Calculated properties

Task: estimate the r²SCAN, initial state alone result for orthorhombic calcium aluminum oxide (Ca₂Al₂O₅) in Pmna, no. 53 (element: O).
Answer: mean initial-state estimate of the O 1s binding energy 526.84 eV and range of the initial-state estimates of O 1s over the sites 0.87 eV

Q: What does r²SCAN+U give for monoclinic barium nickel manganese oxide (Ba₁₆Ni₁₅MnO₃₂) in P2/m, no. 10?
A: The shear modulus is 30 GPa and the Young's modulus is 80 GPa.

Task: estimate the r²SCAN result for tetragonal BaSc₂HfInCO in P4/nmm, no. 129.
Answer: bulk modulus 54 GPa

Q: What does G0W0@r²SCAN (with r²SCAN's spin-orbit coupling added) give for trigonal MoAs₂Te₂ in P3m1, no. 156?
A: The computed least direct gap by G0W0 with spin-orbit coupling is 1.15 eV and the computed excess of the least direct gap over the band gap by G0W0 with spin-orbit coupling is 0.23 eV.

Q: What does the study of doping limits (r²SCAN, against HSE06's band edges) give for NaLi2Ge3SeS5 in P-1?
A: The n-type doping limit below the conduction-band bottom is 0.78 eV.

Q: What does r²SCAN give for triclinic bismuth hafnium titanium oxide (Bi₂Hf₃₁Ti₁₁O₈₈) in P1, no. 1?
A: The energy above competing phases is 41 meV/atom.

Task: estimate the HSE06 result for rhombohedral thallium bismuth oxide (TlBiO₃) in R3̄, no. 148.
Answer: computed band gap 1.77 eV

Task: estimate the r²SCAN result for tetragonal lanthanum gallium oxide (LaGaO₃) in P4/mbm, no. 127.
Answer: formation energy -2.94 eV per atom

Task: estimate the r²SCAN result for monoclinic Al₃H₄F₅ in C2/c, no. 15.
Answer: shear modulus 55 GPa and Young's modulus 114 GPa

Task: estimate the r²SCAN+rVV10 result for a (101̄4)-oriented rhombohedral Li₂CaMg₂ON₂ surface in R3̄m, no. 166.
Answer: surface energy 1.04 J/m²

Q: What does r²SCAN give for the (0 0 1) surface of monoclinic titanium oxide (Ti₁₂O₂₃) in C2/m, no. 12?
A: The surface energy is 0.64 J/m².

Task: estimate the r²SCAN+rVV10 result for the (102) surface of Be2TeSe in I-42d.
Answer: ionization potential 5.83 eV

Q: What does r²SCAN give for the (101̄3) surface of hexagonal SmPd₂Pb intermetallic in P6₃/mmc, no. 194?
A: The work function is 3.64 eV.

Q: What does r²SCAN+U give for Cs3Ce(PO4)2 in P-3m1 (remark: the magnetic order is undecided)?
A: The largest atomic moment is 0.94 μB, the magnetisation is 0.04 T and the lead of parallel spins over the best other order is 0.0 meV per magnetic atom.

Task: estimate the r²SCAN+rVV10 result for InBAs2 in I-42d.
Answer: density 5.82 g/cm³, energy above competing phases 172 meV/atom and cohesive energy 3.84 eV/atom

Task: estimate the r²SCAN+U result for hexagonal calcium vanadium oxide (Ca₅V₃O₁₃) in P6̄, no. 174.
Answer: net magnetic moment 0.00 μB per atom

Q: What does the study of adsorption in BEEF-vdW (on RPBE's structures) give for the (1 0 0) surface of monoclinic iridium germanide (Ir₂Ge₅) in C2/c, no. 15?
A: The spread of the adsorption energy of H over BEEF-vdW's ensemble is 0.09 eV, the spread of the adsorption energy of CO over BEEF-vdW's ensemble is 0.17 eV and the spread of the adsorption energy of H less that of CO over BEEF-vdW's ensemble is 0.11 eV.

Q: What does r²SCAN give for hexagonal indium aluminum nitride (InAl₂N₃) in P6₁, no. 169?
A: The formation energy is -1.09 eV per atom.

Task: estimate the r²SCAN (on a learned potential's structures, which DFT didn't relax again where its forces were small, with any size correction from that potential's own relaxations) result for tetragonal cerium thorium oxide (CeThO₄) in I4₁/amd, no. 141 (ion: Cu, by: interstitial, directions: 1).
Answer: migration barrier for interstitial Cu along the easiest path 1.91 eV

Task: estimate the r²SCAN result for orthorhombic RuOF₂ in Cmmm, no. 65.
Answer: density 3.38 g/cm³, energy above competing phases 34 meV/atom and cohesive energy 4.35 eV/atom

Q: What does r²SCAN give for a neutral Ag vacancy in AgInSn2Se2S4 in I41/amd?
A: The change of the net moment by a vacancy is 0.00 μB.

Task: estimate the r²SCAN result for tetragonal Ta₂W₄Mo₃ intermetallic in P4/nmm, no. 129.
Answer: volume 16.2 Å³ per atom

Task: estimate the r²SCAN result for cubic Er₄Ir₃Pt₉ intermetallic in Pm3̄m, no. 221.
Answer: density 18.77 g/cm³, energy above competing phases 52 meV/atom and states at Fermi level 0.71 per eV per atom

Task: estimate the r²SCAN result for V3Pd22In7 in Fmmm.
Answer: net magnetic moment 0.01 μB per atom